formula & symmetry & case & theory & remark & result \\
\hline
LaNaOTe & P4/nmm, #129 & on the lattice of LaNaOSe & SevenNet-l3i5 (machine-learned potential) & without LO-TO splitting & top zone-centre optical mode 462 cm⁻¹ \\
HfVSnS₆ & R3, #146 & - & vdW-DF3-opt1 & - & formation energy per atom -1.0 eV per atom \\
Ti2ZnAl3 & R-3m & - & r²SCAN & - & minimum optical phonon frequency ω_min at the Γ point (imaginary modes negative) 107.7 cm⁻¹ \\
CuRh₂Al & Fm-3m, #225 & - & GGA-PBEsol & - & electronic density of states near the Fermi level (within about 0.2 eV) 0.992 states/eV per atom; mean carrier speed at the Fermi energy 3.445 10⁵ m/s \\
MgV₂Rh₃ & P4/mmm, #123 & - & GGA-PBEsol & - & elastic tensor component C13 144.8 GPa; elastic tensor component C33 238.4 GPa; elastic tensor component C44 100.5 GPa; largest atomic spin magnetic moment 0.096 μB; directionally averaged bare plasma frequency 5.026 eV; in-plane Drude plasma frequency 5.394 eV \\
Ti₂PdNiZn₂In₂ & P-4m2, #115 & - & PET-OMat-S (machine-learned potential) & without LO-TO splitting & top zone-centre optical mode 240 cm⁻¹ \\
L12 Pt₃Ti & - & - & r²SCAN & without LO-TO splitting & top zone-centre optical mode 172 cm⁻¹ \\
ordered InP₀.₄As₀.₆ & I-4m2, #119 & - & GFN1-xTB (tight binding) & - & minimum optical phonon frequency ω_min at the Γ point (imaginary modes negative) 12.98 cm⁻¹ \\
VRu₂ & Immm, #71 & - & OFR2 & - & electronic density of states near the Fermi level (within about 0.2 eV) 1.346 states/eV per atom; mean carrier speed at the Fermi energy 3.306 10⁵ m/s \\
Na2SrPbI6 & R3 & - & DFT-LDA & - & average volume per atom 38 A^3/atom \\
AgRhTe₂ & R-3m, #166 & - & GGA-PBEsol & - & B_0 68 GPa \\
Cs₂SnHgCl₆ & R-3, #148 & - & GGA-PBEsol & - & calculated band gap 0.5 eV \\
Mg₃Hg₃Se₅Te & P3m1, #156 & - & r²SCAN & - & minimum optical phonon frequency ω_min at the Γ point (imaginary modes negative) 14.50 cm⁻¹ \\
Zr₃SeS₂H₃Cl₃ & Cm, #8 & - & DFT-LDA & doubtful: it includes the strain energy of another functional's geometry & excess enthalpy over a mechanical mixture of R3m ZrSHCl and R3m ZrSeHCl 0.472 meV/atom \\
ordered PbSe₀.₅S₀.₂₅Te₀.₂₅ & Cm, #8 & +1% uniaxial strain along [001] & HSE & - & maximum first-shell S–neighbour separation r_max 3.100 angstrom \\
Nb3TiC4 & Cmmm & - & GGA-PBEsol & - & formation energy per atom -0.7 eV per atom \\
KSbS₂ & P-3m1, #164 & - & BEEF-vdW & - & conduction-band effective mass 0.25 m0 \\
Au₃Rh & Pm-3m, #221 & - & HSE & - & average volume per atom 16 A^3/atom \\
Mg₂AgZn₃ & R-3m, #166 & - & BEEF-vdW & - & average volume per atom 18 A^3/atom \\
TaNi₅ & P-62m, #189 & - & HSE & - & electronic density of states near the Fermi level (within about 0.2 eV) 0.524 states/eV per atom \\
NaInHfF₆ & P312, #149 & - & r²SCAN & - & formation energy per atom -3.3 eV per atom \\
SiSn & Pmma & at 2 GPa & HSE & - & average volume per atom 26 A^3/atom \\
Be2Zn3Se4Te & R3m & - & GGA-PBEsol & without LO-TO splitting & top zone-centre optical mode 541 cm⁻¹ \\
YCuSi & P-6m2, #187 & - & GGA-PBEsol & - & formation energy per atom -0.7 eV per atom \\